First-principles data

| compound | symmetry | system | functional | result |
|---|---|---|---|---|
| HfNi7 | P-6m2 | +2.4% shear strain between [1-100] and [0001] | r²SCAN | density of states within about 0.2 eV of the Fermi energy 1.316 states/eV per atom; degree of spin polarisation around EF -71.92 %; largest on-site spin moment 0.661 μ_B |
| NiAuPd₃In | P6̄m2, #187 | - | DFT-LDA | density of states within about 0.2 eV of the Fermi energy 0.517 states/eV per atom |
| TaV₂C₂ | R3̄m, #166 | ε_biax = +1.6% in the (112̄0) plane, all other strains zero | GGA-PBEsol | density of states within about 0.2 eV of the Fermi energy 0.565 states/eV per atom; E(ε) − E(0) 9.509 meV atom⁻¹; average in-plane normal stress (+ tensile, − compressive) 9.124 GPa |
| hexagonal Ni2In | P63/mmc | - | HSE | density of states within about 0.2 eV of the Fermi energy 0.391 states/eV per atom |
| CaIr₂Pb₇ | I4/mmm, #139 | in the CaIr₂In₇ lattice | rev-vdW-DF2 | density of states within about 0.2 eV of the Fermi energy 0.437 states/eV per atom |
| NbW₂Se₆ | Cm, #8 | - | r²SCAN | density of states within about 0.2 eV of the Fermi energy 0.386 states/eV per atom |
| RuAl₂ | Cmcm, #63 | - | HSE | density of states within about 0.2 eV of the Fermi energy 0.239 states/eV per atom; shear modulus (VRH average) 99.04 GPa; E_VRH 251.7 GPa; relative total energy (Fddd phase taken as zero) 94.00 meV atom⁻¹; Poisson's ratio (Voigt–Reuss–Hill average) 0.270; isotropic aggregate VP 7.076 km s⁻¹ |
| CoIn2 | Fm-3m | on the lattice of PdIn2 | AM05 | density of states within about 0.2 eV of the Fermi energy 0.887 states/eV per atom; ⟨vF⟩ 4.725 10⁵ m/s; largest on-site spin moment 0.000 μ_B |
| MnFe6Pt | Pmm2 | - | GGA-PBEsol | density of states within about 0.2 eV of the Fermi energy 1.000 states/eV per atom; degree of spin polarisation around EF 20.63 %; largest on-site spin moment 2.651 μ_B |
| NiAgPd2Au2 | P3m1 | on the lattice of NiAgPd2In2 | WC | density of states within about 0.2 eV of the Fermi energy 1.066 states/eV per atom; degree of spin polarisation around EF -56.88 %; largest on-site spin moment 0.449 μ_B |
| VPd3 | Pm-3m | +4.5% uniaxial strain along [001], other dimensions held | BEEF-vdW | density of states within about 0.2 eV of the Fermi energy 1.347 states/eV per atom; degree of spin polarisation around EF 77.82 %; largest on-site spin moment 1.640 μ_B; E(ε) − E(0) 18.82 meV atom⁻¹; tension-positive uniaxial stress 8.443 GPa |
| Nb4Ga3Al | Pmm2 | - | r2SCAN+SOC | density of states within about 0.2 eV of the Fermi energy 0.259 states/eV per atom |